First-principles data

At the optB88-vdW//rev-vdW-DF2 level, C2H4 adsorbed on Mo(110) (remark: the same calculation in rev-vdW-DF2 missed its lab check on binding energies) shows a harmonic free energy of adsorption at 10 Pa (200 °C) of -0.47 eV, a harmonic free energy of adsorption at 10 Pa (300 °C) of -0.22 eV and a harmonic free energy of adsorption at 10 Pa (400 °C) of 0.04 eV.

According to optB88-vdW//rev-vdW-DF2, C₂H₄ adsorbed on the Ru(101̄5) surface (remark: the same calculation in rev-vdW-DF2 missed its lab check on binding energies) has a harmonic free energy of adsorption at 10 Pa (200 °C) of -0.52 eV, a harmonic free energy of adsorption at 10 Pa (300 °C) of -0.28 eV and a harmonic free energy of adsorption at 10 Pa (400 °C) of -0.04 eV.